DFT results

Compound	Space group	Case	Theory	Remark	Formation energy [eV]
trigonal ZrRh3Zn2	P-3m1	neutral Rh-on-Zn antisite defect (RhZn) (site 3 of 3), 36-atom supercell, elemental reference states	PET-OMat-S (machine-learned potential)	-	1.63
TaWMo14	P4/mmm	neutral Ta-on-Mo antisite (site 5 of 5), 32-atom cell, from the pure elements	HSE	doubtful: it includes the strain energy of another functional's geometry	-0.52
RhPd2In4	I4/mmm	neutral Pd-on-Rh antisite, 28-atom cell, from the pure elements	HSE	doubtful: it includes the strain energy of another functional's geometry	-0.14
InGa3P2As2	P-4m2	neutral Ga-on-In antisite, 32-atom cell, from the pure elements	r²SCAN	-	-0.27
monoclinic Ga2Al2N3As	Cm	neutral As-on-Ga antisite defect (AsGa) (site 3 of 4), 32-atom supercell, elemental reference states	HSE	doubtful: it includes the strain energy of another functional's geometry	2.37
rhombohedral Ca2PdAl3	R-3m	neutral Al monovacancy (VAl), 24-atom supercell, elemental reference states	GGA-PBEsol	-	1.57
cubic RhZnSn	F-43m	neutral native Zn interstitial (Zn_i), 24-atom supercell, elemental reference states	GGA-PBEsol	-	-0.01
Hf3Ti7Ga3Sb3	P-62m	neutral Hf-on-Ga antisite, 32-atom cell, from the pure elements	TM	doubtful: it includes the strain energy of another functional's geometry	2.57
rhombohedral La3LuO6	R-3	neutral O monovacancy (VO) (site 2 of 2), 40-atom supercell, elemental reference states	SevenNet-l3i5 (machine-learned potential)	-	6.71
tetragonal MgLaCoAl2	P4/mmm	neutral Al monovacancy (VAl), 30-atom supercell, elemental reference states	HSE	doubtful: it includes the strain energy of another functional's geometry	3.10
triclinic LaRhZn11	P-1	neutral Zn monovacancy (VZn) (next to 2 La, 1 Rh and 9 Zn), 26-atom supercell, elemental reference states	r²SCAN	-	1.00
orthorhombic Sc2Pt4AlGe	Amm2	neutral Al-on-Pt antisite defect (AlPt) (next to 2 Al, 1 Ge, 4 Pt and 4 Sc), 24-atom supercell, elemental reference states	HSE	doubtful: it includes the strain energy of another functional's geometry	1.27
LaAg2O4	I41/a	neutral O interstitial, 28-atom cell, from the pure elements	GGA-PBEsol	-	3.30
trigonal W2MoS5Te	P3m1	neutral S monovacancy (VS) (site 3 of 5), 36-atom supercell, elemental reference states	r2SCAN+rVV10	doubtful: it includes the strain energy of another functional's geometry	3.76
tetragonal MgLa9Sn2	P4/mmm	neutral native La interstitial (La_i), 24-atom supercell, elemental reference states	GGA-PBEsol	-	1.95
hexagonal Sc2ZrS3	P63/mmc	neutral S monovacancy (VS) (next to 3 Sc and 3 Zr), 36-atom supercell, elemental reference states	GGA-PBEsol	-	3.57